First-principles data

r²SCAN-D4//ωB97X-D3(BJ) gives the gas-phase oxygen transfer WOCl4 + CO → WCl4 + CO2 (remark: the same calculation in ωB97M-V missed its lab check on activation energies; part of the path wasn't followed, so the barrier may be higher; a far lower saddle may exist; strong spin-orbit coupling is left out) an enthalpy of activation at 298 K (singlet pathway, from separated reactants) of 123.7 kJ mol⁻¹.
CCSD(T)//ωB97X-D3(BJ) predicts that the gas-phase protolysis MoO2Cl2 + (CH3)2NNH2 → MoO2(CH3N(CH3)NH)Cl + HCl (remark: the same calculation in ωB97M-V missed its lab check on activation energies; its basis overbinds saddles with such heavy atoms, so the barrier is probably too low) has an enthalpy of activation at 298 K (singlet pathway, from separated reactants) of 5.7 kJ mol⁻¹.
ωB97M(2)//PBE0-D3(BJ) predicts that the gas-phase reaction SbH2(OEt) → SbH3 + MeCHO (remark: not checked against measurements) has a Δ‡H at 298 K (one step) of 230.1 kJ mol⁻¹.
r²SCAN-D4//PBE0-D3(BJ) predicts that the gas-phase reaction PdCp(allyl) + H2 → Pd(allyl)H + CpH (remark: not checked against measurements; the saddle lies below the separated products; oxidative addition wasn't searched) has an enthalpy of activation, ΔH‡, at T = 298 K for a single step, with separated reactants as the zero of enthalpy of 82.0 kJ mol⁻¹.
CCSD(T)//PBE0-D3(BJ) predicts that the gas-phase reaction In(OiPr) → In(OH) + propene (remark: not checked against measurements) has a Δ‡H at 298 K (one step) of 258.5 kJ mol⁻¹.
PW6B95-D3(BJ)//ωB97X-D3(BJ) gives the gas-phase abstraction Co(tmeda)Cl2 + H → Co(tmeda)Cl + HCl (tmeda: tetramethylethylenediamine) (remark: the same calculation in ωB97M-V missed its lab check on activation energies; the saddle lies below the separated products) a H(TS) − H(separated reactants) at 298 K on the triplet (S = 1) surface of -53.7 kJ mol⁻¹.
PW6B95-D3(BJ)//ωB97X-D3(BJ) predicts that the homogeneous gas reaction in which NbBr5 and Si2H6 swap ligands to yield NbHBr4 and SiH3SiH2Br (remark: not checked against measurements) has an enthalpy of activation at 298 K (singlet pathway, from separated reactants) of 51.4 kJ mol⁻¹.
CCSD(T)//ωB97M-V gives the gas-phase reaction GaH2(NEt2) → GaH2(NHEt) + C2H4 (remark: not checked against measurements) a Δ‡H at 298 K (one step) of 299.8 kJ mol⁻¹.
r²SCAN-D4//ωB97M-V gives the gas-phase reaction Ge(acac)2 + H2O → Ge(OH)(acac) + Hacac (acac: acetylacetonato) (remark: not checked against measurements; the barrier from the reactants' complex may be much higher) an enthalpy of activation, ΔH‡, at T = 298 K for a single step, with separated reactants as the zero of enthalpy of 22.3 kJ mol⁻¹.
r²SCAN-D4//ωB97X-D3(BJ) predicts that the addition reaction WO2Cl2 + H2 → WH(O)(OH)Cl2 in the gas phase (remark: not checked against measurements) has an enthalpy of activation at 298 K (singlet pathway, from separated reactants) of 144.0 kJ mol⁻¹.
CCSD(T)//PBE0-D3(BJ) gives the gas-phase reaction Al(C2H5)2(dmap) → AlH(C2H5)(dmap) + C2H4 (dmap: 1-dimethylamino-2-propoxide) (remark: the same calculation in ωB97M-V missed its lab check on main-group barriers) a one-step enthalpy of activation, 298 K of 208.3 kJ mol⁻¹.
r²SCAN-D4//PBE0-D3(BJ) gives the gas-phase reaction GeH3(OSiMe3) → GeH2 + SiMe3(OH) (remark: not checked against measurements) a Δ‡H at 298 K (one step) of 225.9 kJ mol⁻¹.
ωB97M-V//PBE0-D3(BJ) gives the gas-phase reaction SiCl3(OiPr) → SiCl3(OH) + propene (remark: not checked against measurements) a Δ‡H at 298 K (one step) of 219.9 kJ mol⁻¹, a single-step barrier height in Gibbs free energy at 298 K and 1 bar of 217 kJ mol⁻¹, a single-step barrier height in Gibbs free energy at 500 K and 1 bar of 214 kJ mol⁻¹ and a single-step barrier height in Gibbs free energy at 700 K and 1 bar of 212 kJ mol⁻¹.
ωB97M-V//ωB97X-D3(BJ) gives the gas-phase protolysis ZrCl4 + HI → ZrCl3I + HCl (remark: this method missed its lab check on activation energies) an enthalpy of activation at 298 K (singlet pathway, from separated reactants) of 39.5 kJ mol⁻¹.
ωB97M(2)//PBE0-D3(BJ) predicts that the gas-phase reaction ZnH(NiPr2) → Zn + HNiPr2 (remark: not checked against measurements) has a Δ‡H at 298 K (one step) of 270.9 kJ mol⁻¹.
ωB97M-V//ωB97X-D3(BJ) predicts that the gas-phase reaction HCl + Si(OCH3)(OSiH3)3 → CH3OH + SiCl(OSiH3)3 (second reactant: a molecular model of a methoxy group; surface modeled: silica) (remark: not checked against measurements) has an enthalpy of activation at 298 K (singlet pathway, from separated reactants) of 64.7 kJ mol⁻¹.
ωB97M-V//PBE0-D3(BJ) predicts that the gas-phase reaction TeH(iPr) → TeH2 + propene (remark: not checked against measurements; spin-contaminated) has a Δ‡H at 298 K (one step) of 206.1 kJ mol⁻¹, a single-step barrier height in Gibbs free energy at 298 K and 1 bar of 197 kJ mol⁻¹, a single-step barrier height in Gibbs free energy at 500 K and 1 bar of 193 kJ mol⁻¹ and a single-step barrier height in Gibbs free energy at 700 K and 1 bar of 189 kJ mol⁻¹.
PBE0-D3(BJ) gives the gas-phase reaction GeMe3(OtBu) → GeMe3(OH) + Me2C=CH2 (remark: not checked against measurements) a Δ‡H at 298 K (one step) of 237.2 kJ mol⁻¹ and a one-step activation entropy at 298 K and 1 bar of 16 J/(mol K).
r²SCAN-D4//PBE0-D3(BJ) gives the gas-phase reaction Zr(OtBu)4 → Zr(OH)(OtBu)3 + Me2C=CH2 (remark: not checked against measurements) a Δ‡H at 298 K (one step) of 226.4 kJ mol⁻¹.
ωB97M-V//PBE0-D3(BJ) predicts that the gas-phase reaction SiMe3(NMe2) + HF → SiMe3F + HNMe2 (remark: not checked against measurements; the barrier from the reactants' complex may be much higher) has an enthalpy of activation, ΔH‡, at T = 298 K for a single step, with separated reactants as the zero of enthalpy of 8.5 kJ mol⁻¹, a single-step Gibbs energy of the transition state relative to separated reactants at 298 K and 1 bar of 54 kJ mol⁻¹, a single-step Gibbs energy of the transition state relative to separated reactants at 500 K and 1 bar of 86 kJ mol⁻¹ and a single-step Gibbs energy of the transition state relative to separated reactants at 700 K and 1 bar of 118 kJ mol⁻¹.
r²SCAN-D4//PBE0-D3(BJ) predicts that the gas-phase reaction W(NMe2)5 → WH(NMe2)4 + MeN=CH2 (remark: not checked against measurements; the saddle lies below the separated products) has a Δ‡H at 298 K (one step) of 123.0 kJ mol⁻¹.
PBE0-D3(BJ)//ωB97M-V predicts that the gas-phase reaction InI3 + H2O → InI2(OH) + HI (remark: not checked against measurements; the saddle lies below the separated products; the barrier from the reactants' complex may be much higher) has an enthalpy of activation, ΔH‡, at T = 298 K for a single step, with separated reactants as the zero of enthalpy of 83.1 kJ mol⁻¹.
PW6B95-D3(BJ)//ωB97X-D3(BJ) gives the gas-phase reaction Hf(MeCp)2(CH3)2 + SiH3NHSiH3 → Hf(N(SiH3)2)(MeCp)2(CH3) + CH4 (second reactant: a molecular model of an imide bridge; surface modeled: silicon nitride) (remark: not checked against measurements) an enthalpy of activation at 298 K (singlet pathway, from separated reactants) of 38.7 kJ mol⁻¹.
CCSD(T)//ωB97X-D3(BJ) predicts that the gas-phase reaction Al(CH3)3 + cyclo[OSiH2OSiH2] → Al(OSiH2OSiH2CH3)(CH3)2 (second reactant: a molecular model of a siloxane ring of two Si; surface modeled: silica) (remark: not checked against measurements) has an enthalpy of activation at 298 K (singlet pathway, from separated reactants) of -55.1 kJ mol⁻¹.